Calculated properties

We ran r²SCAN+rVV10 on Ag7Bi8As9 [Pm] and found that its formation energy per atom is 0.01 eV/atom.

We ran r²SCANh on NaMg7Zn15GaN16 [P3m1] and found that its mass density is 5.57 g cm⁻³.